| crystal | symmetry | theory | result |
|---|---|---|---|
| BaPd2InSi | P4/nmm | DFT-r2SCAN | avg. Bader vol. (Ba) 24.5 Å3; avg. Bader vol. (Pd) 22.7 Å3; avg. Bader vol. (In) 22.9 Å3; avg. Bader vol. (Si) 16.9 Å3 |
| Rb2K2HgSb2 | R-3m | r2SCAN+rVV10 | avg. Bader vol. (Rb) 35.0 Å3; avg. Bader vol. (K) 27.4 Å3; avg. Bader vol. (Hg) 44.3 Å3; avg. Bader vol. (Sb) 68.0 Å3 |
| LaPtAl2Si | I4mm | DFT-r2SCAN | avg. Bader vol. (La) 21.4 Å3; avg. Bader vol. (Pt) 34.1 Å3; avg. Bader vol. (Al) 8.6 Å3; avg. Bader vol. (Si) 24.9 Å3 |
| Ca4MgPd5 | P4/mmm | DFT-r2SCAN | avg. Bader vol. (Ca) 13.3 Å3; avg. Bader vol. (Mg) 6.2 Å3; avg. Bader vol. (Pd) 28.8 Å3 |
| Hf4Co5Zn | P4/mmm | DFT-r2SCAN | avg. Bader vol. (Hf) 13.8 Å3; avg. Bader vol. (Co) 16.5 Å3; avg. Bader vol. (Zn) 13.1 Å3 |
| Sc2ZrCo3 | P-3m1 | DFT-r2SCAN | avg. Bader vol. (Sc) 10.7 Å3; avg. Bader vol. (Zr) 14.5 Å3; avg. Bader vol. (Co) 19.6 Å3 |
| Rb4LiF6 | Cc | DFT-r2SCAN | avg. Bader vol. (Rb) 26.5 Å3; avg. Bader vol. (Li) 2.9 Å3; avg. Bader vol. (F) 18.0 Å3 |
| Pd6GeSb | P4/mmm | DFT-r2SCAN | avg. Bader vol. (Pd) 15.6 Å3; avg. Bader vol. (Ge) 13.8 Å3; avg. Bader vol. (Sb) 17.1 Å3 |
| BaRh3GeB | Cmcm | DFT-r2SCAN | avg. Bader vol. (Ba) 23.5 Å3; avg. Bader vol. (Rh) 19.8 Å3; avg. Bader vol. (Ge) 17.1 Å3; avg. Bader vol. (B) 7.5 Å3 |
| RbGaMo2O8 | P-3m1 | DFT-r2SCAN | avg. Bader vol. (Rb) 25.5 Å3; avg. Bader vol. (Ga) 6.7 Å3; avg. Bader vol. (Mo) 11.6 Å3; avg. Bader vol. (O) 17.8 Å3 |
| KRaGdWO6 | F-43m | DFT-r2SCAN | avg. Bader vol. (K) 17.8 Å3; avg. Bader vol. (Ra) 25.3 Å3; avg. Bader vol. (Gd) 14.2 Å3; avg. Bader vol. (W) 8.6 Å3; avg. Bader vol. (O) 14.1 Å3 |
| Sr3Rh3Sn | Cmcm | DFT-r2SCAN | avg. Bader vol. (Sr) 20.2 Å3; avg. Bader vol. (Rh) 28.6 Å3; avg. Bader vol. (Sn) 28.6 Å3 |
| Au4InGe | C2/m | DFT-r2SCAN | avg. Bader vol. (Au) 21.5 Å3; avg. Bader vol. (In) 19.4 Å3; avg. Bader vol. (Ge) 15.2 Å3 |
| Sr2ScPd4Ge3 | P-4m2 | DFT-r2SCAN | avg. Bader vol. (Sr) 18.4 Å3; avg. Bader vol. (Sc) 12.3 Å3; avg. Bader vol. (Pd) 23.1 Å3; avg. Bader vol. (Ge) 20.6 Å3 |
| La2Cu15Zn2 | R-3m | DFT-r2SCAN | avg. Bader vol. (La) 20.5 Å3; avg. Bader vol. (Cu) 13.5 Å3; avg. Bader vol. (Zn) 13.3 Å3 |
| MnPtPaO6 | C2/c | DFT-r2SCAN | avg. Bader vol. (Mn) 8.3 Å3; avg. Bader vol. (Pt) 12.4 Å3; avg. Bader vol. (Pa) 15.4 Å3; avg. Bader vol. (O) 11.9 Å3 |
| Ba6HfO8 | Fm-3m | DFT-r2SCAN | avg. Bader vol. (Ba) 25.5 Å3; avg. Bader vol. (Hf) 10.5 Å3; avg. Bader vol. (O) 17.3 Å3 |
| low-temperature monoclinic barium bismuth oxide | P21/c | DFT-r2SCAN | avg. Bader vol. (Ba) 23.9 Å3; avg. Bader vol. (Bi) 14.5 Å3; avg. Bader vol. (O) 14.8 Å3 |
| K3Cu2PuCl9 | C2/m | r2SCAN+U+rVV10 | avg. Bader vol. (K) 22.8 Å3; avg. Bader vol. (Cu) 11.8 Å3; avg. Bader vol. (Pu) 18.7 Å3; avg. Bader vol. (Cl) 30.7 Å3 |
| Sc6Ru5Zn | Immm | DFT-r2SCAN | avg. Bader vol. (Sc) 10.3 Å3; avg. Bader vol. (Ru) 23.5 Å3; avg. Bader vol. (Zn) 19.6 Å3 |
| CsNa3Pb4Br12 | Im-3 | r2SCAN+rVV10 | avg. Bader vol. (Cs) 40.8 Å3; avg. Bader vol. (Na) 11.0 Å3; avg. Bader vol. (Pb) 24.8 Å3; avg. Bader vol. (Br) 42.9 Å3 |
| Hf2ZrRh3 | P4/mmm | DFT-r2SCAN | avg. Bader vol. (Hf) 12.8 Å3; avg. Bader vol. (Zr) 15.0 Å3; avg. Bader vol. (Rh) 21.3 Å3 |
| La6In2Ge | P-62m | DFT-r2SCAN | avg. Bader vol. (La) 30.1 Å3; avg. Bader vol. (In) 42.1 Å3; avg. Bader vol. (Ge) 35.4 Å3 |
| YNi2Zn5 | Immm | DFT-r2SCAN | avg. Bader vol. (Y) 16.1 Å3; avg. Bader vol. (Ni) 15.6 Å3; avg. Bader vol. (Zn) 15.2 Å3 |